Computed values

orthorhombic YF3 [Pnma], S on F's site, site 4c at 0.48 0.25 0.91 / r2SCAN with HSE06 band edges (remark: further charges may be stable) / ZPL energy for hole capture by the -1 charge state 5.25 eV / dFC (hole capture, initial charge state -1) 1.29 eV / average phonon energy for hole capture in charge state -1 47 meV / lower bound on the HR factor for hole capture at charge -1 27.5 / classical barrier ΔEb for non-radiative hole capture in the -1 charge state 3.05 eV / emission maximum assuming radiative hole capture by a center of charge -1 3.96 eV
orthorhombic SrLaAgSe2S [Cmcm, #63], point defect V_Se / r2SCAN+rVV10 with HSE06 band edges (remark: further charges may be stable) / 0–0 transition energy for electron capture starting from charge state +2 1.33 eV / lattice relaxation energy for electron capture by the +2 charge state 0.66 eV / ⟨ħω⟩ (e⁻ capture, initial q = +2) 14 meV / lower bound on the Huang–Rhys factor S for electron capture in charge state +2 48.3 / classical barrier for nonradiative electron capture in the +2 charge state 0.17 eV / PL peak position for radiative electron capture by the +2 charge state 0.67 eV
Ba5V3O12F apatite, point defect Cl_O, site multiplicity 12, Wyckoff letter i, coordinates 0.09, 0.35, 0.58 / r2SCAN with HSE06 band edges (remark: further charges may be stable) / ZPL energy for hole capture by the 0 charge state 3.70 eV / dFC (hole capture, initial charge state 0) 1.03 eV / average phonon energy for hole capture in charge state 0 73 meV / lower bound on the HR factor for hole capture at charge 0 14.2 / classical barrier ΔEb for non-radiative hole capture in the 0 charge state 1.73 eV / emission maximum assuming radiative hole capture by a center of charge 0 2.67 eV
3R-MoSeS [R3m, #160], point defect S_Mo / r2SCAN+rVV10 with HSE06 band edges / 0–0 transition energy for electron capture starting from charge state 0 0.74 eV / lattice relaxation energy for electron capture by the 0 charge state 0.04 eV / PL peak position for radiative electron capture by the 0 charge state 0.70 eV / PL FWHM (300 K, electron capture, initial charge 0) 0.10 eV
Pb5Zr4TiO15 [Cm], N on O's site, site 2a at 0.4 0 0.42 / r2SCAN with HSE06 band edges / 0–0 transition energy for electron capture starting from charge state 0 2.75 eV / lattice relaxation energy for electron capture by the 0 charge state 1.01 eV / ⟨ħω⟩ (e⁻ capture, initial q = 0) 55 meV / classical barrier for nonradiative electron capture in the 0 charge state 0.76 eV / PL peak position for radiative electron capture by the 0 charge state 1.74 eV / PL FWHM (300 K, electron capture, initial charge 0) 0.63 eV
cubic ordered In0.75Al0.25P [P-43m, #215], point defect P_In / r2SCAN with HSE06 band edges / ZPL energy for hole capture by the +1 charge state 1.05 eV / dFC (hole capture, initial charge state +1) 0.28 eV / average phonon energy for hole capture in charge state +1 34 meV / lower bound on the HR factor for hole capture at charge +1 8.2 / classical barrier ΔEb for non-radiative hole capture in the +1 charge state 0.54 eV / emission maximum assuming radiative hole capture by a center of charge +1 0.77 eV
monoclinic Ag2CdSiSe3S [Cm, #8], point defect F_S / r2SCAN+rVV10 with HSE06 band edges (remark: further charges may be stable) / ZPL energy for hole capture by the -1 charge state 0.86 eV / dFC (hole capture, initial charge state -1) 0.26 eV / average phonon energy for hole capture in charge state -1 26 meV / classical barrier ΔEb for non-radiative hole capture in the -1 charge state 0.35 eV / emission maximum assuming radiative hole capture by a center of charge -1 0.60 eV / PL band width W(300 K) for hole capture by the -1 state 0.28 eV
orthorhombic ordered Hg0.5Cd0.5S [Pmn21, #31], point defect S_Cd / r2SCAN+rVV10 with HSE06 band edges (remark: further charges may be stable) / ZPL energy for hole capture by the 0 charge state 0.78 eV / dFC (hole capture, initial charge state 0) 0.57 eV / average phonon energy for hole capture in charge state 0 16 meV / classical barrier ΔEb for non-radiative hole capture in the 0 charge state 0.02 eV
2H-MoS2, point defect Rh_Mo / r2SCAN+rVV10 with HSE06 band edges / ZPL energy for hole capture by the -1 charge state 0.77 eV / dFC (hole capture, initial charge state -1) 0.14 eV / average phonon energy for hole capture in charge state -1 23 meV / lower bound on the HR factor for hole capture at charge -1 6.1 / classical barrier ΔEb for non-radiative hole capture in the -1 charge state 0.72 eV / emission maximum assuming radiative hole capture by a center of charge -1 0.63 eV
benitoite-type BaSi4O9, point defect Si_i / r2SCAN with HSE06 band edges / 0–0 transition energy for electron capture starting from charge state +2 3.23 eV / lattice relaxation energy for electron capture by the +2 charge state 2.73 eV
wurtzite MgSe [P63mc], As on Se's site / r2SCAN+rVV10 with HSE06 band edges / 0–0 transition energy for electron capture starting from charge state 0 2.13 eV / lattice relaxation energy for electron capture by the 0 charge state 0.55 eV / ⟨ħω⟩ (e⁻ capture, initial q = 0) 32 meV / lower bound on the Huang–Rhys factor S for electron capture in charge state 0 17.1 / classical barrier for nonradiative electron capture in the 0 charge state 1.12 eV / PL peak position for radiative electron capture by the 0 charge state 1.57 eV
orthorhombic RbNa2BO3 [Pmmn, #59], point defect V_O, Wyckoff position 4f (0.54, 0.25, 0.66) / r2SCAN with HSE06 band edges (remark: further charges may be stable) / ZPL energy for hole capture by the 0 charge state 2.73 eV / dFC (hole capture, initial charge state 0) 1.29 eV / average phonon energy for hole capture in charge state 0 82 meV / lower bound on the HR factor for hole capture at charge 0 15.7 / classical barrier ΔEb for non-radiative hole capture in the 0 charge state 0.40 eV / emission maximum assuming radiative hole capture by a center of charge 0 1.44 eV